Calculated properties

Crystal  Theory  Result
S substituted for Ge in an amorphous Ti₀.₅₀(Si,Ge)0.50 contact layer on Si₀.₅Ge₀.₅ (wide sample 3, site 8, 4 Ti and 2 Ge neighbors)  r2SCAN  volume change on adding the dopant 1.94 Å³; E_res after dopant removal -3e-05 eV; magnitude of the residual volume change after removing the dopant 0.19 Å³
Si₀.₅Ge₀.₅/amorphous Ti₀.₃₃(Si,Ge)0.67 interface (sample 4) with In in place of Si at site 1 of layer 2 (neighboring atoms: 1 Ge and 3 Si)  a tunnelling model on HSE06 + spin-orbit coupling  base-10 logarithm of the contact resistivity in Ω·cm² -8.95
a Σ5(210) grain boundary in Cu with S in hole 1  PET-MAD (a learned potential)  mean segregation energy ΔE_seg per point defect -1.01 eV; excess volume Vex 1.27 Å
Ge jump along Si(+1)-Si(+1)-O at the SiO₂/Si(110) interface strained by +3.0% (model D, entry 20: 2.33 Å Si-Si bond, 130° Si-O-Si angle)  PET-MAD (a learned potential)  reaction energy of the hop 0.167 eV; migration energy 0.167 eV
Σ9(221) boundary in copper with carbon atoms in interstices 1 and 2 and a third replacing the host atom at the spacious site  r²SCAN (our DFT code, relaxing)  mean segregation energy ΔE_seg per point defect -1.40 eV; γGB -2.63 J/m²; excess volume Vex 1.06 Å
Ga for Si in plane 3 (site 3, with 4 Si as neighbours) at a contact of amorphous Co0.50Si0.50 on Si, sample 2  r²SCAN (VASP, relaxed)  E_seg (bulk → site) -0.212 eV; electron injection barrier shift 0.336 eV; volume change on adding the dopant 0.159 Å³
chemisorbed oxygen on Zn(0001)  BEEF-vdW (Quantum ESPRESSO)  O adsorption energy at 1/4 ML coverage -2.02 eV; differential O adsorption energy from 1/4 to 1/2 ML -1.32 eV; incremental adsorption energy of O from 1/2 to 1 ML coverage 1.04 eV; Φ(1/4 ML) − Φ(clean) 1.07 eV; perpendicular stretch frequency ν⊥ of O adatoms at 1/4 ML 388 cm-1
In_Si defect coordinated to 1 Ti and 4 Si at site 4 in plane 2 of Si/a-Ti₀.₅₀Si₀.₅₀ junction sample 4  HSE06 + spin-orbit coupling  E_seg (bulk → site) -1.25 eV; electron injection barrier shift 0.251 eV
H₃Si–OSiH₃ bond insertion by SiH(OH)  MP2 (PySCF)  E(TS) − E(separated reactants) for insertion -4.74 kJ/mol; product energy relative to separated reactants -197.94 kJ/mol
Si migration along O-Si⁴⁺-O in amorphous SiO₂ (model C, around site 33, Si-O-Si angles 126° and 155°)  PET-MAD (a learned potential)  reaction energy of the hop 0.649 eV; migration energy 1.42 eV
Al_Ge defect coordinated to 2 Ni and 2 Ge at site 4 in plane 1 of Ge/a-Ni₀.₅₀Ge₀.₅₀ junction sample 3  a tunnelling model on r²SCAN (VASP, relaxed)  base-10 logarithm of the contact resistivity in Ω·cm² -9.26
As for Si in plane 4 (site 3, with 4 Si as neighbours) at a contact of amorphous Ti0.50Si0.50 on Si, wide sample 1  PET-MAD (a learned potential, unrelaxed)  E_seg (bulk → site) -0.0171 eV
O₂ on O/Re(0001) (3/8 ML O*, remote from the pair)  HSE06 (our DFT code)  activation barrier for dissociation of O₂ 0.03 eV; O₂ dissociative chemisorption energy -7.11 eV; work function before O₂ adsorption 5.47 eV
P for Si in plane 3 (site 1, with 1 Ge and 3 Si as neighbours) at a contact of amorphous Ti0.50(Si,Ge)0.50 on Si0.5Ge0.5, wide sample 10  r2SCAN  volume change on adding the dopant -0.811 Å³; E_res after dopant removal 0.00080 eV; magnitude of the residual volume change after removing the dopant 0.15 Å³
Σ3(111) twin boundary in iridium with hydrogen atoms occupying interstitial positions 2 and 3  PET-MAD (a learned potential)  mean segregation energy ΔE_seg per point defect -0.356 eV; γGB -1.71 J/m²; excess volume Vex 2.25 Å
chemisorbed oxygen on Au(111)  the mean of r²SCAN and BEEF-vdW  O adsorption energy at 1/4 ML coverage -0.0505 eV; differential O adsorption energy from 1/4 to 1/2 ML 0.658 eV; incremental adsorption energy of O from 1/2 to 1 ML coverage 1.78 eV; Φ(1/4 ML) − Φ(clean) 0.66 eV; perpendicular stretch frequency ν⊥ of O adatoms at 1/4 ML 366 cm-1; surface–subsurface layer swap energy with adsorbed O 0.00 eV atom⁻¹